First-principles data

Within harmonic transition-state theory on RPBE//rev-vdW-DF2, the reaction H2O* → OH* + H* on Si-terminated CoSi2(111) precovered with 5.4 SiCl per nm² (slab cell with a surface area of 1.12 nm²) (remark: any barrier to entering the layer is left out) is found to have a common logarithm of the reaction probability per surface collision from the gas phase at 300 °C, layer blocking not included of -6.0.
Within harmonic transition-state theory on rev-vdW-DF2, AlHF2* → AlHF* + F* on Ir(111) (remark: this method missed its lab check on barriers; the barrier may be too low, as DFT didn't follow the whole path; the barrier may be far too high, as the path may not begin at the reactant's lowest pose) is found to have a log10 of the reactive sticking coefficient at 300 °C of -4.0.